First-principles data

nickel copper tin selenide Ni17CuSn4Se4 (P4mm); r²SCAN; volume per atom: 14 Å³/atom